DFT results

| formula | space group | system | theory | remark | density of states within about 0.2 eV of the Fermi level [states/eV per atom] | mean Fermi velocity [10⁵ m/s] |
|---|---|---|---|---|---|---|
| ordered Ta0.5Nb0.5As0.5P0.5 | Imm2, No. 44 | uniaxial [100] strain of +3% | PBE | doubtful: the k-mesh, or the interpolation on it, may be too coarse | 0.159 | 3.171 |